DFT results

Within DFT (r2SCAN), a C vacancy with N in place of Si beside it near the interface of SiO2 on the polar faces of 4H-SiC (3.8 Å into the 4H-SiC from interface 1, the Si face, (0001), of 4H-SiC against SiO2) (remark: one site in one model; the defect moves or rebonds away from this site; includes a wider rearrangement of the stack; the same calculation in HSE06 missed its lab check) is found to have an Et − Ev (-1/-2), 4H-SiC of 1.75 eV and an Et − Ev (-2/-3), 4H-SiC of 2.40 eV.